r2SCAN predicts that a Sb atom occupying a Ge lattice site (Sb_{Ge}) (next to 1 Ge, 1 Si and 2 Sn) in Si6Ge3CSn2 in No. 1 (1 of 12 replaced) (remark: doubtful: it includes the strain energy of another functional's geometry) has a substitution energy E_sub of 0.76 eV.
vdW-DF2 predicts that PtSeTe in No. 156 has a near-Fermi-level density of states (DOS, window half-width ≈ 0.4 eV) of 0.310 states/eV per atom.